Calculated properties

[r2SCAN meta-GGA] Mg3Pd4Sn2 (space group P-3m1): N(E_F) with SOC = 0.29 per eV per atom
[r2SCAN+rVV10] InGeF5 (space group C2/m): dE_g/dP = 7.8 meV/GPa, computed bandgap volume deformation potential α_V = -0.19 eV, computed slope of the minimum direct gap vs. ln(V/V_0) = 0.45 eV, bulk modulus under hydrostatic loading = 24.5 GPa
[r2SCAN+U] NaAgNpBr6 (space group P-31c): maximum spin moment within an atomic sphere = 3.01 μ_B
[r2SCAN meta-GGA] Ca2Rh2Zn3 (space group C2/m): plasma energy = 4.36 eV, rms band velocity at the Fermi level = 5.79 ×10⁵ m/s, product of electrical resistivity ρ and carrier mean free path λ = 15.5 ×10⁻¹⁶ Ω m², lowest plasma frequency ω_p = 3.48 eV, ω_p,max = 5.06 eV, resistivity–mean free path product along the best axis = 12.6 ×10⁻¹⁶ Ω m²